Simulation summary

Task: estimate the ωB97X-D3(BJ) result for the pre-reactive complex for gas-phase ligand exchange between TaH3Br2 and AlH3 to form TaH4Br and AlH2Br (singlet state).
Answer: Al–Br distance (bond formed in the reaction) 4.40 Å and bond order (Mayer) of the Al–Br bond formed on going from reactants to products 0.00